Calculated properties

gaseous Sn(tBu)(NMe2)3⁻, doublet, anion of: (tert-butyl)tris(dimethylamido)tin | ωB97X-D3(BJ) | maximum Hirshfeld spin population on a single dimethylamido ligand 0.24
gaseous SiBr(NMe2)3⁻, doublet, anion of: bromotris(dimethylamino)silane | ωB97X-D3(BJ) (remark: the ion is at best metastable) | maximum Hirshfeld spin population on a single dimethylamido ligand 0.13